Compound; Case; Functional; Remark; Transition level above valence band of Si (+1/0) [eV]
a regular Si-Si bond with added N near the interface of SiO2 on Si(001) (model 3); 1.6 Å into the Si from interface 1; TASK; "one site in one model; a metastable level in HSE06; the defect moves or rebonds away from this site; its rebonding leaves an atom further out short of a bond; the same calculation in HSE06 missed its lab check"; 0.93